optB86b-vdW predicts that a parallel bilayer of MoSi2N4 in AbBcBbA AbBcBbA stacking (4 GPa pressure applied perpendicular to the layers, first letter is the lowest site, anion sites in capitals) (remark: not checked against measurements) has an energy (enthalpy) relative to AbBcBbA BcCaCcB stacking of 137.42 meV per unit cell and an interlayer spacing d (between the facing atomic planes) of 3.130 Å.